DFT results

reaction Rh(EtCp)(CO)2* → Rh(cyclo[C(CHCH3)CHCHCHCH])(CO)2* + H* on Rh(111) by harmonic transition-state theory on r2SCAN+rVV10//rev-vdW-DF2 (remark: the same calculation in rev-vdW-DF2 missed its lab check on barriers; it probably has a faster way to split; the slab's lower magnetic state isn't used) => log10 kf(200 °C) in s⁻¹ 9.3, log10 kf(300 °C) in s⁻¹ 9.9, log10 kf(400 °C) in s⁻¹ 10.4, log10 of the reactive sticking probability at 300 °C 0.0